DFT results

BEEF-vdW predicts that Ir3Co4 (Immm, #71) (at 3 GPa) has a net magnetization of 0.7 μB/atom. HSE06 hybrid DFT predicts that In3TiSn2O6 (C2/m) (C2/m order with 67% unlike pairs) has a net magnetization of 0.1 μB/atom.